Simulation summary

compound  system  functional  remark  lowest-formation-energy charge state with the Fermi level at the valence band edge of amorphous InGa₃Zn₂O₈ [e]  equilibrium charge state at E_F = E_C in a-InGa₃Zn₂O₈ [e]
Zn_Al near the a-Al₂O₃/a-InGa₃Zn₂O₈ interface  site in the amorphous Al₂O₃ film, 0.2 Å off interface 2, CN = 4 (O)  r²SCAN  one site in one model; shallow levels aren't counted  1  -1